DFT results

MnMgBi2O6 (P21/c) / r²SCAN+U / shear modulus: 71 GPa / Young's modulus: 178 GPa
AuFe3Sc2 (R-3m) / DFT-r2SCAN / shear modulus: 58 GPa / Young's modulus: 150 GPa
NiSc2Si3 (P21/m) / DFT-r2SCAN / shear modulus: 64 GPa / Young's modulus: 164 GPa
Zn2Cd2Te3Se (C2) / DFT-r2SCAN / shear modulus: 19 GPa / Young's modulus: 51 GPa
VInCl3 (P63cm) / r²SCAN+rVV10 / shear modulus: 7 GPa / Young's modulus: 20 GPa
Ta3Te2 (I4/mmm) / DFT-r2SCAN / shear modulus: 25 GPa / Young's modulus: 65 GPa
Ni4ScP2 (P42/mnm) / DFT-r2SCAN / shear modulus: 81 GPa / Young's modulus: 213 GPa
Sc4In2O9 (P-3c1) / DFT-r2SCAN / shear modulus: 79 GPa / Young's modulus: 208 GPa
gadolinium hydride oxide (GdHO) (F-43m) / DFT-r2SCAN / shear modulus: 74 GPa / Young's modulus: 187 GPa
Al8Pd4Ca (I4/mmm) / r²SCAN+rVV10 / shear modulus: 76 GPa / Young's modulus: 190 GPa
CdSb4Se7 (C2/m) / r²SCAN+rVV10 / shear modulus: 18 GPa / Young's modulus: 47 GPa
Zr2Sc3Sb3 (P63/mcm) / DFT-r2SCAN / shear modulus: 50 GPa / Young's modulus: 127 GPa